CuMnO₂ (P-1, triclinic) / r²SCANh / calculated band gap: 1.7 eV